YAl2 (space group Fd-3m) by LAK -> calculated band gap 0.0 eV [expt.: band gap 0 eV (a metal, no gap)]
Al3Ga2P3As2 (space group R3m), +2.25% uniaxial strain along [0001] by MACE-MPA-0 (machine-learned potential) -> energy relative to the unstrained cell 4.545 meV/atom, uniaxial stress, positive in tension 2.971 GPa
CrLaO3 (space group Pnma), no spin by HSE06 hybrid DFT -> calculated band gap 0.0 eV [expt.: CrLaO3 (orthorhombic, Pnma): optical gap 3.4 eV (optical measurement)]
Sn3S2Se4 (space group P-3m1), P-3m1 order with 17% unlike pairs by HSE06 hybrid DFT -> calculated smallest direct gap 1.538 eV
ZnMg3O4 (space group Imm2), -2% uniaxial strain along [100] by DFT (PBE) -> longest distance from Mg to its first shell of neighbours 2.163 Å, mean transverse strain 0.742 %
Si2GeSn (space group P3m1), +0.75% uniaxial strain along [11-20] by DFT (PBE) -> mean transverse strain -0.139 %
CuMgO2 (space group P-6m2) by SevenNet-0 (machine-learned potential) (remark: without LO-TO splitting) -> highest zone-center phonon frequency 507 cm⁻¹
Ge2SiC (space group P-4m2), +1% biaxial strain in the (001) plane by revPBE+D3(BJ) -> volume 16 Å³ per atom